Computed values

compound & space group & system & method & remark & result \\
\hline
BiSbSTe2 & R3m & - & DFT-LDA & doubtful: it includes the strain energy of another functional's geometry & ΔEf -0.25 eV atom⁻¹ \\
V2Se3Te & - & sheet, +2.4% biaxial strain in its plane & DFT (PBEsol) & doubtful & electron affinity χ 5.12 eV \\
Rb2Se3 & Cmc21, orthorhombic & -2.25% uniaxial strain along [010] & GLLB-SC & - & calculated smallest direct gap 1.640 eV \\
ordered Sn0.5Si1.5GeC & Pm, monoclinic & +4.5% shear strain between [001] and [010] & GFN1-xTB (tight binding) & - & calculated band gap Eg 0.00 eV \\